First-principles data

GGA-PBEsol predicts that triiron boride (Fe3B) (space group Pnma) (under biaxial strain of +1% in the (010) plane) has a net moment of 1.28 μB/atom.
MS0 gives MnIrCoPb (space group F-43m) (using the MnIrCoGe cell parameters) a net moment of 1.25 μB/atom.
HSE06 gives PbFe2ZrO6 (space group R32) a net moment of 1.00 μB/atom.
MVS gives Mn2AlGaGe2 (space group Imma) ((110)-layered antiferromagnetic order) a net moment of 0.00 μB/atom.